First-principles data

Formula & Space group & Theory & Result \\
\hline
Ag(100)/MgO/MgO/NiO under 0.2% compressive strain & - & PBE+U & workfunction 3.63 eV; energy of ordering 63.8 meV; film stress × thickness -1.76 N/m; work of separation per unit area 0.382 J/m² \\
trigonal Na2BaMgV2O8 & P-3m1, no. 164 & PBE0 & theoretical minimum direct energy gap 6.20 eV; volumetric mass density 3.83 g/cm^3 \\